Formula & System & Method & Remark & Smallest bond length d(Ta–N) [angstrom] & Maximum bond distance r$_{max}$(Ta–N) [angstrom] & Ta(surface)-N(adsorbate) bond distance [angstrom] \\
\hline
uncovered, distorted (100) face of TaN in its cubic phase & surface Ta atom (bonded to 5 N, and to N of the adsorbate; 0.5 Å below the adsorbate-free surface's top heavy atom; one of 2 alike) beside intact adsorbed NH2, surface coverage 0.65 nm⁻² & r2SCAN+rVV10 & the thin slab distorts; the surface is metastable, as it has a lower form & 2.19 & 2.41 & 2.26 \\